[SevenNet-l3i5 (machine-learned potential)] Ba2IrZnN [P4/mmm]: heat of formation = -0.3 eV per atom
[MS-B86bl] AlNiP [P63/mmc]: heat of formation = -0.3 eV per atom
[r²SCAN] Sn4STe3 [C2/m]: heat of formation = -0.3 eV per atom
[r²SCAN] LaRuGe [P4/nmm]: heat of formation = -0.7 eV per atom
[TPSS] Ca2La4Pb2ON [I4/mmm] (remark: doubtful: it includes the strain energy of another functional's geometry): heat of formation = -1.2 eV per atom
[PET-OMat-S (machine-learned potential)] Sr2MgAg [R3m]: heat of formation = -0.1 eV per atom
[BEEF-vdW] Ba2GaO3Cl [P4/nmm]: heat of formation = -2.5 eV per atom
[MACE-MPA-0 (machine-learned potential)] SnReS4 [R3m] (remark: doubtful: it includes the strain energy of another functional's geometry): heat of formation = -0.1 eV per atom
[vdW-DF-cx] BaCu3 [R-3m]: heat of formation = 0.0 eV per atom
[PET-OMat-S (machine-learned potential)] AuIrTe2 [R-3m]: heat of formation = -0.2 eV per atom
[r²SCAN] Zr3MoSi2 [Fmm2]: heat of formation = -0.7 eV per atom
[MACE-MPA-0 (machine-learned potential)] NdScSi [I4/mmm]: heat of formation = -0.6 eV per atom
[GGA-PBEsol] AgCuIn2Se4 [I-4]: heat of formation = -0.4 eV per atom
[vdW-DF2] GaAl4N2P3 [I-4m2] (remark: doubtful: it includes the strain energy of another functional's geometry): heat of formation = -0.8 eV per atom
[vdW-DF3-opt1] ZrGeS3Se [Cmc21]: heat of formation = -1.0 eV per atom
[HSE] TiNbSb [I4mm]: heat of formation = -0.4 eV per atom